Computed values

formula & space group & case & functional & result \\
\hline
Ba2CoSi & R3m & - & r²SCAN+rVV10 & enthalpy of formation -0.12 eV/atom \\
Al₃PAs₂ & No. 156 & uniaxial [11̄00] strain of +2% & r2SCAN & length of lattice vector a 4.019 Å; unit-cell parameter c 9.679 Å; ρ 3.253 g/cm^3; mean nearest-neighbor separation 2.416 Å; distance from arsenic to the closest atom in its first coordination shell 2.446 Å; distance from arsenic to the furthest atom in its first coordination sphere 2.460 Å \\
PdPtAgS₃ & No. 12 & - & optB88-vdW & mean atomic volume 18.8 Å3/atom \\
K₂NaNbO₈ & No. 121 & - & r2SCAN & ρ 3.203 g/cm^3; mean nearest-neighbor separation 1.810 Å; length of lattice vector a 6.686 Å; unit-cell parameter c 7.471 Å; mean bond length between the Nb site and its 8 nearest neighbours 2.031 Å \\